BLYP predicts that a thin film exposing the (110) face of Zr₂TaFe (about 9 Å thick) (remark: doubtful) has a net magnetization of 0.08 μB/atom.
DFT (LDA) predicts that the (110) surface of FeNi5 (P4/mmm) (3.5 Å film) has a net magnetization of 1.07 μB/atom.
DFT-PBEsol gives IrCo (Pnma) a net magnetization of 0.64 μB/atom.
SOGGA predicts that the (110) surface plane of tetragonal Ni₈Cu (I4/mmm) (20.8 Å film) has a net magnetization of 0.54 μB/atom.
hybrid DFT (HSE06) gives the (100) surface plane of tetragonal Nb₂Fe (I4/mcm) (6.0 Å film) a net magnetization of 0.74 μB/atom.
DFT-PBEsol gives the (101̄0) surface plane of rhombohedral CuPtF₆ (R3̄) (7.2 Å film) a net magnetization of 0.22 μB/atom.
hybrid DFT (HSE06) gives tetragonal TiCoNiCu (P4mm) a net magnetization of 0.15 μB/atom.
DFT-PBEsol predicts that the (100) surface of CaMnAsH (P4/nmm) (5.7 Å film) has a net magnetization of 0.60 μB/atom.
hybrid DFT (HSE06) gives the (110) surface of Mn2Fe3Pt2Ni3 (P4mm) (3.7 Å film) (remark: not the ground state) a net magnetization of 2.23 μB/atom.
DFT (r2SCAN) predicts that tetragonal MnCo₃Al₄ (P4/mmm) (remark: doubtful) has a net magnetization of 0.23 μB/atom.
hybrid DFT (HSE06) gives USiO4 (I41/a) a net magnetization of 0.33 μB/atom.
HSE12 predicts that the (010) surface plane of monoclinic FeCr₂Se₄ (C2/m) (7.2 Å film) has a net magnetization of 1.43 μB/atom.